crystal	symmetry	system	functional	maximum PF/τ at 300 K [×10¹⁰ W/(m K² s)]	maximum PF/τ at 600 K [×10¹⁰ W/(m K² s)]	maximum PF/τ at 900 K [×10¹⁰ W/(m K² s)]
Sn3GeO8	Immm	electrons	HSE06 + SOC	2.0	5.6	10